DFT results

| crystal | symmetry | system | theory | remark | result |
|---|---|---|---|---|---|
| CoSi | P2_13 | Ge-on-Si substitution (Ge_{Si}) | RPBE | not checked against measurements | formation energy relative to the most stable Ge site in the extreme Co-rich limit, where a native defect has zero formation energy 0.00 eV; formation energy relative to the most stable Ge site in the extreme Si-rich limit, where a native defect has zero formation energy 0.00 eV; formation energy above that of the most favorable Ge site, for chemical potentials at the middle of their allowed range 0.00 eV |
| 2H-AlN | - | Ru-on-Al substitution (Ru_{Al}), in its lowest form at each charge | DFT (r2SCAN) | the spin is unsure; not checked against measurements | acceptor ionization energy (0/-) 3.04 eV; pressure dependence of the (0/-1) level above EV, d(ET − EV)/dP 12 meV/GPa; pressure coefficient of the (0/-1) transition level relative to the conduction band, as depth below the CBM 30 meV/GPa |
| CaTiO3 (perovskite) | - | (110) film at 0% biaxial strain, space group P-1 | DD-PBE0 on r²SCAN+rVV10 geometries | not checked against measurements | theoretical VBM–CBM gap 3.83 eV |
| Si(100)-(2×1) passivated with one H per dimer atom (two per dimer) | - | etch step (*Si)2(*SiH)SnF + HF(g) + H2O(g) → (*Si)(*SiH)SnF2 + *SiH + H2O(g) (HF breaking the Sn-Si back bond, with H2O as the proton's relay; Sn in place of the reacting Si atom), 1.18 nm² cell | transition-state theory on r²SCAN+rVV10 | this method missed its lab check on barriers | log10 of the first-order rate constant in s⁻¹ for reaction of the adsorbed reactant at 25 °C -11.3; log10 of the first-order rate constant in s⁻¹ for reaction of the adsorbed reactant at 250 °C -1.4; log10 of the first-order rate constant in s⁻¹ for reaction of the adsorbed reactant at 600 °C 3.9 |
| Chevrel phase Mo6LiSe8 | R-3 | r2SCAN structure | LAK + Boltzmann transport with a constant mean free path | not checked against measurements | transverse Lorentz-force magnetoresistance Δρ/ρ (mean over three axes, B × MFP = 100 T nm) 1.4 %; transverse Lorentz-force magnetoresistance Δρ/ρ (mean over three axes, B × MFP = 1000 T nm) 46 %; longitudinal orbital magnetoresistance Δρ/ρ at Bℓ = 100 T nm, averaged over three axes 0.80 %; longitudinal orbital magnetoresistance Δρ/ρ at Bℓ = 1000 T nm, averaged over three axes 20 % |
| NiSi2 | Fm-3m | isolated [100] nanowire with a diameter of 0.43 nm, made, 6 atoms per repeat, as Ni2Si4 | PBEsol on rescaled r²SCAN geometries | not checked against measurements; partly reconstructed from the ideal cut | energy per atom relative to the bulk crystal at 0 K 1.448 eV per atom; excess energy normalized by the nominal surface area at 0 K 1.91 J/m^2 |
| clean α-Al2O3(0001) slab | - | F atom (bonded to C; F-C 1.38 Å; one of 2 alike) of intact adsorbed hexafluorobutadiene, coverage 0.73 per nm² | r²SCAN on r²SCAN+rVV10 geometries | - | Q_Bader of F (ground state) -0.67 e; final-state partial charge on F from Bader analysis, including the charge of the core hole 0.06 e; core-hole-induced increase in the adsorbate's Bader electron count (overestimates CT) 0.16 |
| the gas-phase reaction CoCp(CO)(OH2) → CoCp(CO) + H2O | - | - | ωB97M(2)//PBE0-D3(BJ) | this method missed its lab check; a ground state's spin is unsure | reaction enthalpy for bond cleavage at 298 K 23.5 kJ mol⁻¹ |